Compound, Case, Functional, Remark, Result
α-cristobalite SiO2(101) with 4.9 Q³ silanols/nm², "C atom (in C7H11HfO2; bonded to 3 H and C) of the adsorbed product of the step O-Hf(MeCp)2(OMe)* + H2O → O-Hf(MeCp)(OH)(OMe)* + MeCpH (earlier: Hf(MeCp)2Me(OMe) binds at O-H and loses Me as CH4), 0.61 nm⁻² coverage", HSE06 ΔSCF on r²SCAN+rVV10 geometries, "its lab check passed, but had no case like this; the product may have lower forms", carbon 1s ionisation energy referred to the adsorbate-free surface's vacuum level after calibration against a single measured line 290.70 eV
O(2×2)/Ru(0001) surface with hcp-site O at 1/4 ML coverage, "C atom (in C6H5S; bonded to H and 2 C, and to O of the surface) of reacted PhSH (split into C6H5S (on O and Ru) and H (on Ru)), 0.99 nm⁻² coverage", RPBE ΔSCF on r²SCAN+rVV10 geometries, "its lab check passed, but had no case like this; other products may be lower", C 1s core-level binding energy relative to E_F (calibrated against one experimental peak) 285.61 eV
Mo(110) with half a monolayer of O adsorbed at three-fold hollows in a (2×1) pattern, "C atom (bonded to H, C and S; one of 2 alike) of intact adsorbed thiophene, 0.89 nm⁻² coverage", PBEsol ΔSCF on r²SCAN+rVV10 geometries, "its lab check passed, but had no case like this", C 1s core-level binding energy relative to E_F (calibrated against one experimental peak) 284.51 eV
adsorbate-free Co(0001), "C atom (in C5O5W; bonded to O and W, and to 2 Co of the surface) of reacted W(CO)6 (split into C5O5W (on Co) and CO (on Co)), 1.19 nm⁻² coverage", RPBE ΔSCF on r²SCAN+rVV10 geometries, "its lab check passed, but had no case like this; other products may be lower", C 1s core-level binding energy relative to E_F (calibrated against one experimental peak) 285.41 eV
pristine p(2×2)-reconstructed Si(100) with buckled dimers, "C atom (bonded to 3 H and C) of intact adsorbed Pt(MeCp)Me3, 0.85 nm⁻² coverage", HSE06 ΔSCF on r²SCAN+rVV10 geometries, "its lab check passed, but had no case like this; partly dissociated, with a bond stretched by over 18%; at best metastable, as a reacted form is lower", carbon 1s ionisation energy referred to the adsorbate-free surface's vacuum level after calibration against a single measured line 290.15 eV
clean m-HfO2(-111), "C atom (bonded to 3 C and Ru; one of 2 alike) of intact adsorbed Ru(EtCp)2, 0.76 nm⁻² coverage", HSE06 ΔSCF on r²SCAN+rVV10 geometries, "its lab check passed, but had no case like this", carbon 1s ionisation energy referred to the adsorbate-free surface's vacuum level after calibration against a single measured line 290.24 eV
bare α-Al2O3 (0001) substrate, "C atom (bonded to 2 H, C and Al; C-C 1.54 Å, C-Al 2.00 Å) of intact adsorbed AlEt3, 0.73 nm⁻² coverage", PBEsol ΔSCF on r²SCAN+rVV10 geometries, "its lab check passed, but had no case like this; at best metastable, as a reacted form is lower", carbon 1s ionisation energy referred to the adsorbate-free surface's vacuum level after calibration against a single measured line 288.36 eV
adsorbate-free Cu(111), "C atom (bonded to 3 H and Al; one of 2 alike) of intact adsorbed AlMe2Cl, 1.14 nm⁻² coverage", r²SCAN ΔSCF on r²SCAN+rVV10 geometries, "its lab check passed, but had no case like this", C 1s core-level binding energy relative to E_F (calibrated against one experimental peak) 282.78 eV
"Ir(111), with a quarter layer of O in fcc hollows (2×2)", "C atom (in CH3; bonded to 3 H, and to O of the surface) of reacted AlMe2Cl (split into CH3AlCl (on Ir and O) and CH3 (on O)), coverage 0.98 per nm²", RPBE ΔSCF on r²SCAN+rVV10 geometries, "its lab check passed, but had no case like this; other products may be lower", C 1s core-level binding energy relative to E_F (calibrated against one experimental peak) 285.45 eV
"TiN(111), with a full layer of O in the places of the next N, and H on one O in three", "C atom (bonded to 3 H and N; one of 2 alike) of intact adsorbed HNMe2, coverage 1.08 per nm²", r²SCAN ΔSCF on r²SCAN+rVV10 geometries, "its lab check passed, but had no case like this; an idealized termination; at best metastable, as a reacted form is lower; the hole is probably overscreened in this small cell", C 1s core-level binding energy relative to E_F (calibrated against one experimental peak) 287.48 eV